Task: estimate the r2SCAN+rVV10 result for (Li, Ta)-codoped GaN in the rocksalt structure (12.5% and 12.5% of cation sites, respectively) (cell and ions relaxed to zero stress, single Ga36Li6Ta6N48 SQS cell).
Answer: effective coordination number of N 5.6 and mean bond length of N 2.108 Å

Task: estimate the r2SCAN+rVV10 result for layered hexagonal GaN co-doped with 4.17 cat% Be and 4.17 cat% Ge, held flat (cell and ions relaxed to zero stress, single Ga44Be2Ge2N48 SQS cell).
Answer: effective coordination number of N 3.4 and mean bond length of N 1.912 Å